DFT results

Pt₁₂CuIn₃ [P4/mmm, no. 123] by r2SCAN meta-GGA → ΔEf -0.3 eV atom⁻¹
HfTaMn4 [P-6m2] by r2SCAN meta-GGA → ΔEf -0.1 eV atom⁻¹
Y₃MnC₃ [Cmcm, no. 63] by r2SCAN meta-GGA → ΔEf -0.4 eV atom⁻¹
Sc₄CoSn [C2/c, no. 15] by r2SCAN meta-GGA → ΔEf -0.4 eV atom⁻¹
Mn2AtBr3 [P-3m1] by r2SCAN+U+rVV10 → ΔEf -1.1 eV atom⁻¹
KCu(HSeO₃)₂Cl [P2/c, no. 13] by r2SCAN meta-GGA → ΔEf -1.1 eV atom⁻¹
C₁₂H₁₆N₃O₂ [C2/c, no. 15] by r2SCAN+rVV10 → ΔEf -0.1 eV atom⁻¹
K₂BaYF₈ [I4̄m2, no. 119] by r2SCAN meta-GGA → ΔEf -3.5 eV atom⁻¹
Pb4SiO4Br4 [P21/c] by r2SCAN meta-GGA → ΔEf -1.6 eV atom⁻¹
C12H10CuN4O11 [P-1] by r2SCAN+rVV10 → ΔEf -0.4 eV atom⁻¹
Nb2IrAl3 [P63/mmc] by r2SCAN meta-GGA → ΔEf -0.7 eV atom⁻¹
Cs₃Ac₂NpSe₆ [C2/m, no. 12] by r2SCAN+rVV10 → ΔEf -2.0 eV atom⁻¹
Y₃PdAg₂ [P4/mmm, no. 123] by r2SCAN meta-GGA → ΔEf -0.5 eV atom⁻¹
Ba₂TeS [Pmmn, no. 59] by r2SCAN+rVV10 → ΔEf -2.2 eV atom⁻¹
MnAl₅ [Pmma, no. 51] by r2SCAN meta-GGA → ΔEf -0.1 eV atom⁻¹
Mg₄Pd₉Al₂₄ [P1̄, no. 2] by r2SCAN meta-GGA → ΔEf -0.5 eV atom⁻¹
TiVB₃ [Cmcm, no. 63] by r2SCAN meta-GGA → ΔEf -1.0 eV atom⁻¹
Hf₃FeRh₂GaAl₂ [Imm2, no. 44] by r2SCAN meta-GGA → ΔEf -0.7 eV atom⁻¹
Ti₆Al₂P [P6̄2m, no. 189] by r2SCAN meta-GGA → ΔEf -0.6 eV atom⁻¹
Ti₄GeN₂S [P6̄m2, no. 187] by r2SCAN meta-GGA → ΔEf -1.5 eV atom⁻¹
Zr2TiNi2Pd2As4 [Pm] by r2SCAN meta-GGA → ΔEf -0.8 eV atom⁻¹
NaInSn [P6₃mc, no. 186] by r2SCAN meta-GGA → ΔEf -0.3 eV atom⁻¹
La₂Cu₂Si₃ [Cmcm, no. 63] by r2SCAN meta-GGA → ΔEf -0.6 eV atom⁻¹
Sc₃MnC₄ [Immm, no. 71] by r2SCAN meta-GGA → ΔEf -0.6 eV atom⁻¹